Computed values

Task: estimate the RPBE at r2SCAN's lattice result for a Si–B defect pair (Si$_\text{C}$–B$_\text{C}$) in 4H-SiC (P6$_{3}$mc, No. 186) (4H polytype, charge +1, C1 symmetry, atom: the defect's B, with 4 Si as neighbours).
Answer: Einstein wavenumber ν̃_E in the stiffest direction with the remaining atoms held fixed 790 cm-1